{"compound": "La2NiIn10", "space_group": "I4/mmm", "system": "neutral In-on-La antisite, 26-atom cell, from the pure elements", "method": "MACE-MPA-0 (machine-learned potential)", "formation energy [eV]": 2.24}
{"compound": "Y2Ni4AuAs3", "space_group": "P-4m2, tetragonal", "system": "V_Y (q = 0) center, 30-atom supercell, elemental reference states", "method": "HSE", "remark": "doubtful: it includes the strain energy of another functional's geometry", "formation energy [eV]": 4.66}
{"compound": "Ba2ScIrO6", "space_group": "Fm-3m, cubic", "system": "V_O (q = 0) center, 30-atom supercell, elemental reference states", "method": "SevenNet-l3i5 (machine-learned potential)", "formation energy [eV]": 3.20}
{"compound": "Ca2MgGa3Al4", "space_group": "P-4m2, tetragonal", "system": "Mg_Ca (q = 0) center, 30-atom supercell, elemental reference states", "method": "PET-OMat-S (machine-learned potential)", "formation energy [eV]": 1.66}
{"compound": "InAl7P3As5", "space_group": "Cm, monoclinic", "system": "V_P (q = 0) center (next to 2 Al and 2 In), 48-atom supercell, elemental reference states", "method": "r²SCAN", "formation energy [eV]": 3.53}
{"compound": "MgZrAuAg", "space_group": "F-43m, cubic", "system": "Zr_Mg (q = 0) center, 32-atom supercell, elemental reference states", "method": "MACE-MPA-0 (machine-learned potential)", "formation energy [eV]": 0.92}
{"compound": "RhGaSb", "space_group": "F-43m, cubic", "system": "Rh_Sb (q = 0) center, 24-atom supercell, elemental reference states", "method": "WC", "remark": "doubtful: it includes the strain energy of another functional's geometry", "formation energy [eV]": 1.18}
{"compound": "ScSi2TaO8", "space_group": "I-4", "system": "neutral O vacancy (site 2 of 2), 24-atom cell, from the pure elements", "method": "HSE", "remark": "doubtful: it includes the strain energy of another functional's geometry", "formation energy [eV]": 5.66}
{"compound": "RhCu5", "space_group": "R32, rhombohedral", "system": "V_Cu (q = 0) center (next to 10 Cu and 2 Rh), supercell size: 24 atoms, chemical potential limit: Cu-rich", "method": "HSE", "remark": "doubtful: it includes the strain energy of another functional's geometry", "formation energy [eV]": 1.01}
{"compound": "CuAl5", "space_group": "P-6m2, hexagonal", "system": "V_Al (q = 0) center (site 2 of 3), supercell size: 24 atoms, chemical potential limit: Cu-rich", "method": "GGA-PBEsol", "formation energy [eV]": 0.55}
{"compound": "CsSn2Br5", "space_group": "Fmmm, orthorhombic", "system": "V_Br (q = 0) center (4-fold site), 32-atom supercell, elemental reference states", "method": "PET-OMat-S (machine-learned potential)", "formation energy [eV]": 2.35}
{"compound": "ZrSHCl", "space_group": "R3m, rhombohedral", "system": "V_S (q = 0) center, 28-atom supercell, elemental reference states", "method": "r²SCAN+D3(BJ)", "formation energy [eV]": 3.65}